Simulation summary

r2SCAN+rVV10 run on C₅H₆N₁₀O (No. 2) finished: elastic tensor component C45 = 3.4 GPa, elastic tensor component C46 = -4.7 GPa, elastic tensor component C56 = -4.0 GPa
r2SCAN run on BaCa₆Mg₂ (No. 12) finished: logarithmic volume derivative of the magnetic moment = -0.04, bulk modulus (K) = 18.5 GPa
r2SCAN+U run on alpha-VO(TeO3) (P21/c) finished: shear modulus = 52.2 GPa, modulus of elasticity = 128 GPa, Poisson's coefficient ν = 0.23, mass density = 5.23 g/cm^3, bulk modulus (K) = 73.4 GPa, universal elastic anisotropy index = 0.49
r2SCAN+rVV10 run on NiInHfTe3 (P21/m) finished: plasma frequency = 1.96 eV, root mean square (RMS) electron velocity on the Fermi surface = 2.98 ×10⁵ m/s, figure of merit ρ_0λ = 41.0 ×10⁻¹⁶ Ω m², ħω_p,min = 1.21 eV, ħω_p (max) = 2.87 eV, ρ_0λ along the best axis = 19.4 ×10⁻¹⁶ Ω m²
r2SCAN run on LaRuIn₂ (No. 63) finished: ρλ product along the least favorable axis = 54.1 ×10⁻¹⁶ Ω m²
r2SCAN run on SrIr₂Zn₃ (No. 191) finished: shortest Ir–Zn distance = 2.55 Å, shortest Sr–Ir distance = 2.97 Å
r2SCAN run on cesium neodymium tetraphosphate (No. 4) finished: valence-band separation E_v1 − E_v2 = 0.00 eV
r2SCAN run on K(O₂)₄ (No. 1) finished: average QTAIM charge of K = 0.91 e, average QTAIM charge of O = -0.11 e
r2SCAN run on La3Ga3Al2SnO14 (P321) finished: V_zz(Sn) = -3.83 ×10²¹ V/m², Sn quadrupolar asymmetry parameter η_Q = 0.00
r2SCAN with spin–orbit coupling run on C₁₁H₁₅NO₂ (No. 4) finished: spin-splitting energy ΔE (VB) = 0.00 meV, SOC-induced conduction-band spin splitting = 0.00 meV
r2SCAN run on Ti₂O(AsO₄)₂·H₂O (No. 5) finished: conduction-band effective mass = 8.30 m₀
r2SCAN+rVV10 run on indium oxybromide (No. 59) finished: CB effective mass m_n* within the layers = 0.28 m₀, DOS effective mass m_d* of the conduction band = 0.28 m₀, N_C (300 K) = 3.8e+18 per cm³, energy offset of the second conduction band from the first = 2.47 eV, effective mass (holes) = 1.2 m₀, effective mass of holes within the layers = 0.85 m₀
r2SCAN+U run on Li₈Mn₄O₁₁ (No. 1) finished: conduction-band effective mass = 38.00 m₀
HSE06 run on Cs₃Ca₂F₇ (No. 139) finished: theoretical band gap = 8.35 eV
HSE06 run on NaAg₂AcF₈ (No. 97) finished: theoretical direct band gap = 3.20 eV, theoretical band gap with SOC = 3.06 eV
r2SCAN run on Nb₂WMn (No. 123) finished: Nb 4d partial density of states at the Fermi level per eV per Nb atom = 0.50, W 5d partial density of states at the Fermi level per eV per W atom = 0.36, Mn 3d partial density of states at the Fermi level per eV per Mn atom = 0.67
r2SCAN run on Cs₂PtTeO₆ (No. 164) finished: m_e* in the ab plane = 12 m₀, electron m* (∥ c) = 2.6 m₀
r2SCAN run on indium tellurate (No. 136) finished: V_zz(In) = 4.82 ×10²¹ V/m², In quadrupolar asymmetry parameter η_Q = 0.12, magnitude of e²qQ/h at the In site = 90.0 MHz, highest nuclear quadrupole resonance frequency of indium = 15.0 MHz, V_zz(Te) = -2.24 ×10²¹ V/m², Te quadrupolar asymmetry parameter η_Q = 0.13
r2SCAN run on Mg₂PdSn₂ (No. 141) finished: ρλ product along the least favorable axis = 50.0 ×10⁻¹⁶ Ω m²
r2SCAN run on Y₁₂Ni₆Ga (No. 204) finished: number of interstitial electrons per formula unit = 1.37
r2SCAN run on ErRuGe (No. 62) finished: average QTAIM charge of Er = 1.54 e, average QTAIM charge of Ru = -1.02 e, average QTAIM charge of Ge = -0.53 e
r2SCAN run on La₂AgAuGe₂ (No. 187) finished: volume-specific absorption cross-section σ_abs/V of a small sphere in H₂O (400–700 nm) = 16 μm²/μm³, volume-specific absorption cross-section σ_abs/V of a small sphere in H₂O (700–1350 nm) = 4.3 μm²/μm³
r2SCAN run on La₂Au₄Ga₃Ge (No. 115) finished: plasma frequency = 4.66 eV, root mean square (RMS) electron velocity on the Fermi surface = 6.19 ×10⁵ m/s, figure of merit ρ_0λ = 14.7 ×10⁻¹⁶ Ω m², ħω_p,min = 3.44 eV, ħω_p (max) = 5.17 eV, ρ_0λ along the best axis = 12.3 ×10⁻¹⁶ Ω m²
r2SCAN run on Ti₄VCo₅ (No. 123) finished: number of electrons in occupied 3d states per Ti atom = 2.9, centroid of the occupied Ti 3d PDOS (E_F = 0) = -2.38 eV, number of electrons in occupied 3d states per V atom = 4.0, centroid of the occupied V 3d PDOS (E_F = 0) = -1.85 eV, number of electrons in occupied 3d states per Co atom = 7.8, centroid of the occupied Co 3d PDOS (E_F = 0) = -2.62 eV